First-principles data

With DFT-r2SCAN, we obtain for H at a vacancy trap on the N sublattice of TaN (tantalum(III) nitride) [#187] (6 Ta and 2 N around the hydrogen atom) a shortest H-Ta distance of 2.24 Å, a shortest H-N distance of 2.89 Å and a distance of H from the nearest ideal N site (a vacated one) of 0.00 Å.